First-principles data

| compound | space group | case | theory | remark | transition-state solution energy of Ni, highest saddle, vs. elemental bulk Ni [eV] |
|---|---|---|---|---|---|
| Ti | P6₃/mmc, no. 194 | Ni diffusing interstitially | PBEsol on r²SCAN geometries | not checked against measurements | 1.23 |